Calculated properties

Compound, Symmetry, Functional, Remark, Transverse speed of sound in a polycrystal [km/s], Elastic Debye temperature [K]
orthorhombic NbNiIrPt, Pmmm, HSE, -, 2.976, 409.0
tetragonal LuInV2O8, I-4, GGA-PBEsol, -, 2.771, 417.0
triclinic BaSrN2Cl, P-1, PET-OMAD-S (machine-learned potential), -, 2.219, 266.8
triclinic ordered LiIn0.5Al0.5Se1.5S0.5, P1, GGA-PBEsol, -, 2.059, 239.8
monoclinic CdZn5SSe5, Cm, r²SCAN, -, 2.263, 264.7
orthorhombic Ni9Fe2Sn, Immm, PET-OMat-S (machine-learned potential), -, 2.927, 429.8
monoclinic Au2CrInO4, C2/m, GGA-PBEsol, not the ground state, 2.104, 299.7
Ru4Ni2Al5Ga, I4/mmm, GGA-PBEsol, -, 3.684, 522.4
tetragonal Cu2MnSbS4, I-42m, GGA-PBEsol, -, 1.266, 158.7
orthorhombic Ga5AlSb6, C222, GGA-PBEsol, -, 2.405, 260.0
tetragonal ordered Mg0.5Zn0.25Cd0.25O, I-4, MACE-MPA-0 (machine-learned potential), -, 2.761, 389.9
monoclinic Ti2Ta5W, C2, EAM (force field), -, 2.207, 283.2
monoclinic Ba4Tl3InBi3As, Cm, MACE-MPA-0+D3(BJ) (machine-learned potential), -, 1.483, 147.0
triclinic Rb2InBiBr4Cl2, P1, PET-MAD-S 1.6 (machine-learned potential), -, 1.083, 107.8
orthorhombic Nb2Ga5Pd, C222, MACE-MPA-0 (machine-learned potential), -, 2.654, 352.1
triclinic Y4Sc2WO12, P1, GGA-PBEsol, -, 3.491, 498.9